First-principles data

Sb2As5P5 (Pc, no. 7), 2/2 superlattice
functional: PBEsol
mean P–neighbor distance (2 nearest neighbors): 2.327 Å
mean As–neighbor distance (2 nearest neighbors): 2.519 Å